Calculated properties

W3ReSe8 (P-6m2) was studied in PBE+D3(BJ), where its lattice constant a equals 3.275 Å, its lattice constant c equals 25.46 Å, its density equals 9.613 g/cm³, its mean distance to the nearest neighbour equals 2.531 Å, its shortest distance from Se to its first shell of neighbours equals 2.522 Å and its longest distance from Se to its first shell of neighbours equals 2.535 Å.